First-principles data

| Formula | Symmetry | Method | Result |
|---|---|---|---|
| Sr10Al2ClF25 | Fd-3m | r²SCAN shifted to the HSE06 gap | static refractive index n(0) 1.50; high-frequency dielectric constant ε$_∞$ 2.25; refractive index n (λ = 589 nm) 1.51; Abbe coefficient 95; lowest photon energy with direct absorption coefficient α$_{dir}$ ≥ 1 μm⁻¹ 8.35 eV; theoretical onset–gap separation (E$_{onset}$ − E$_{gap}$) 0.05 eV |
| Ru$_2$LaGe$_2$ | I4/mmm | r²SCAN | Ge 4s orbital occupancy per atom 1.3; DOS-weighted average of E − E$_F$ over occupied Ge 4s states -9.14 eV; Ge 4p orbital occupancy per atom 2.7; DOS-weighted average of E − E$_F$ over occupied Ge 4p states -3.32 eV |
| ammonium tetraborohydridoaluminate | Fddd | r²SCAN+rVV10 | average electron effective mass 1.30 m0 |
| Rb2Cd2TeO6 | C2/m | r²SCAN | formation enthalpy -1.46 eV/atom |
| K4SnSiSe6 | P1 | r²SCAN+rVV10 | average electron effective mass 1.50 m0 |
| Mn$_5$Si | P4/mmm | r²SCAN | formation enthalpy -0.08 eV/atom |
| CoNiTe$_2$ | Ibam | r²SCAN+rVV10 | C$_{44}$ 19.9 GPa; C$_{55}$ 34.2 GPa; C$_{66}$ 16.6 GPa |
| FeAl2S4 | I-42m | r²SCAN | elastic shear modulus 28.2 GPa; elastic modulus (E) 71.1 GPa; Poisson coefficient 0.26; crystal density 2.70 g/cc; modulus of hydrostatic compression 49.2 GPa; universal anisotropy 1.4 |
| HgRb$_2$Se$_2$ | Ibam | r²SCAN+rVV10 | bandgap pressure coefficient α$_P$ 96.9 meV/GPa; theoretical band gap volume deformation potential -2.13 eV; theoretical change in the smallest direct energy gap per unit volumetric strain -2.13 eV; modulus of hydrostatic compression 22.0 GPa |
| Mn$_2$CsSbCl$_8$ | R32 | r²SCAN+U+rVV10 | electron DOS effective mass 9.6 m0; effective density of states for electrons at T = 300 K 7.5e+20 cm^-3; energy separation to the next conduction band of the same spin 0.00 eV; hole effective mass m$_p$* 9.1 m0; density-of-states mass m$_d$* for holes 11 m0; effective valence band density of states (300 K) 8.7e+20 cm^-3 |
| C$_9$H$_{10}$N$_2$OS | P2$_1$ | r²SCAN+rVV10 | energy separation between the two highest valence bands 0.00 eV |
| Ga$_2$Zn$_5$Ca | Immm | r²SCAN | reflectance at a wavelength of 450 nm 64 %; reflectance at a wavelength of 550 nm 55 %; reflectance at a wavelength of 633 nm 59 %; reflectance at a wavelength of 650 nm 60 % |